aqueous C6H14NO3⁻, singlet, protonated at alcohol O ×2; ligand, in any protonation state: triethanolamine by ωB97M-V/SMD//B3LYP-D4 with no outer waters -> HOMO energy -7.473 eV, ε_LUMO (orbital may be diffuse) 1.270 eV, solvation energy ΔE_solv in implicit solvent -258.0 kJ/mol, dipole moment relative to the centre of mass 9.51 D
aqueous [Ni(C3H5O3)(H2O)4]⁺, octahedral, triplet, ligand bound by 1 alcohol OH and 1 carboxyl O, protonated at coordinated alcohol O; ligand, in any protonation state: L-lactate by ωB97M-V/SMD//B3LYP-D4 with no outer waters -> HOMO energy -10.077 eV, ε_LUMO (orbital may be diffuse) 0.495 eV, solvation energy ΔE_solv in implicit solvent -415.0 kJ/mol, dipole moment relative to the centre of mass 17.96 D
aqueous [CoF(H2O)5]²⁺, octahedral, singlet by ωB97M-V/SMD//B3LYP-D4 with no outer waters -> HOMO energy -12.434 eV, ε_LUMO (orbital may be diffuse) -1.169 eV, solvation energy ΔE_solv in implicit solvent -1010.8 kJ/mol, dipole moment relative to the centre of mass 7.07 D
[Sn(NH₃)(OH)(H₂O)₃]⁺ in aqueous solution, roughly square pyramidal, singlet by ωB97M-V/SMD//B3LYP-D4 with no outer waters -> HOMO energy -9.236 eV, ε_LUMO (orbital may be diffuse) 0.662 eV, solvation energy ΔE_solv in implicit solvent -312.0 kJ/mol, dipole moment relative to the centre of mass 5.28 D
[Hf(OH)₅(H₂O)]⁻ dissolved in water, octahedral, singlet by ωB97M-V/SMD//B3LYP-D4 with no outer waters -> HOMO energy -10.175 eV, ε_LUMO (orbital may be diffuse) 0.758 eV, solvation energy ΔE_solv in implicit solvent -356.9 kJ/mol, dipole moment relative to the centre of mass 8.12 D
[Si(C₆H₄O₂)₂(OH)]⁻ dissolved in water, trigonal bipyramidal, singlet, ligand bound by 4 phenolic O; ligand, in any protonation state: catecholate by ωB97M-V/SMD//B3LYP-D4 with no outer waters -> HOMO energy -7.845 eV, ε_LUMO (orbital may be diffuse) 0.873 eV, solvation energy ΔE_solv in implicit solvent -212.1 kJ/mol, dipole moment relative to the centre of mass 2.59 D
[Al(C₆H₈N₃O₂)(H₂O)₃]²⁺(aq), octahedral, singlet, ligand bound by 1 amine N, 1 carboxyl O and 1 ring N, protonated at ring N; ligand, in any protonation state: L-histidinate by ωB97M-V/SMD//B3LYP-D4 with no outer waters -> HOMO energy -9.264 eV, ε_LUMO (orbital may be diffuse) 0.406 eV, solvation energy ΔE_solv in implicit solvent -931.9 kJ/mol, dipole moment relative to the centre of mass 20.88 D
[TiO₂Cl(OH)]²⁻(aq), tetrahedral, singlet by ωB97M-V/SMD//B3LYP-D4 with no outer waters -> HOMO energy -9.073 eV, ε_LUMO (orbital may be diffuse) 0.829 eV, solvation energy ΔE_solv in implicit solvent -917.9 kJ/mol, dipole moment relative to the centre of mass 6.60 D
aqueous [Ca(C₂O₄)(H₂O)₆] complex, dodecahedral, singlet, ligand bound by 2 carboxyl O; ligand, in any protonation state: oxalate by ωB97M-V/SMD//B3LYP-D4 with no outer waters -> HOMO energy -9.367 eV, ε_LUMO (orbital may be diffuse) 0.466 eV, solvation energy ΔE_solv in implicit solvent -399.2 kJ/mol, electric dipole moment 31.91 D
[Co(C₇H₆N₂)(H₂O)₅]²⁺(aq), octahedral, quartet, ligand bound by 1 ring N, protonated at ring N; ligand, in any protonation state: benzimidazole by ωB97M-V/SMD//B3LYP-D4 with no outer waters -> HOMO energy -8.986 eV, ε_LUMO (orbital may be diffuse) 0.411 eV, solvation energy ΔE_solv in implicit solvent -834.8 kJ/mol, dipole moment relative to the centre of mass 16.55 D
aqueous [TiO(CHO₂)(OH)(H₂O)₃] complex, distorted octahedral, singlet, ligand bound by 1 carboxyl O; ligand, in any protonation state: formate by ωB97M-V/SMD//B3LYP-D4 with no outer waters -> HOMO energy -10.685 eV, ε_LUMO (orbital may be diffuse) 0.608 eV, solvation energy ΔE_solv in implicit solvent -192.9 kJ/mol, electric dipole moment 13.21 D
C₁₀H₉N₂ monocation in an aqueous medium, singlet, protonated at ring N; ligand, in any protonation state: 2,2′-bipyridine by ωB97M-V/SMD//B3LYP-D4 with no outer waters -> HOMO energy -9.412 eV, ε_LUMO (orbital may be diffuse) -0.605 eV, solvation energy ΔE_solv in implicit solvent -214.5 kJ/mol, dipole moment relative to the centre of mass 4.76 D
[Cd(C₃H₃N₂)(H₂O)₅]⁺ in aqueous solution, octahedral, singlet, ligand bound by 1 ring N; ligand, in any protonation state: pyrazole by ωB97M-V/SMD//B3LYP-D4 with no outer waters -> HOMO energy -9.004 eV, ε_LUMO (orbital may be diffuse) 0.401 eV, solvation energy ΔE_solv in implicit solvent -342.1 kJ/mol, dipole moment relative to the centre of mass 13.41 D
[MnF₃(H₂O)₃]⁻ dissolved in water, distorted octahedral, sextet by ωB97M-V/SMD//B3LYP-D4 with no outer waters -> HOMO energy -8.829 eV, ε_LUMO (orbital may be diffuse) 0.718 eV, solvation energy ΔE_solv in implicit solvent -346.0 kJ/mol, dipole moment relative to the centre of mass 12.84 D
aqueous [Ta(C2F3O2)(OH)4(H2O)], distorted octahedral, singlet, ligand bound by 1 carboxyl O; ligand, in any protonation state: trifluoroacetate by ωB97M-V/SMD//B3LYP-D4 with no outer waters -> HOMO energy -11.120 eV, ε_LUMO (orbital may be diffuse) 0.671 eV, solvation energy ΔE_solv in implicit solvent -104.5 kJ/mol, electric dipole moment 6.89 D
[SbCl(OH)₅]⁻ dissolved in water, octahedral, singlet by ωB97M-V/SMD//B3LYP-D4 with no outer waters -> HOMO energy -10.464 eV, ε_LUMO (orbital may be diffuse) 0.125 eV, solvation energy ΔE_solv in implicit solvent -277.5 kJ/mol, dipole moment relative to the centre of mass 4.48 D